RPBE at r²SCAN's lattice predicts that the H_i–Ga_Al complex in θ-Al2O3 (C2/m, no. 12) (charge -1, C1 symmetry, local vibrational mode: the highest of 3, an asymmetric Al-H-Al stretch) has a harmonic wavenumber of 2041 cm-1. DFT (PBEsol) gives the band of the C-H stretch of CH3 bonded to N (the higher in wavenumber of 2 such; one mode per cell) at the reacting site after the step N-H* + Hf(NMe2)4 → N-Hf(NMe2)3* + HNMe2 on β-Si3N4(10-10) functionalized with NH2 at 4.5/nm² and NH at 4.5/nm² (1.3 nm² cell) (remark: such values missed their lab check in r2SCAN+rVV10; the product may have lower forms) a harmonic wavenumber of 2977 cm-1.